Simulation summary

La2Pt (I4/mcm)
functional: DFT-r2SCAN
room-temperature resistivity: 76.2 micro-ohm cm

NbTaAl10 (P312)
functional: DFT-r2SCAN
room-temperature resistivity: 44.2 micro-ohm cm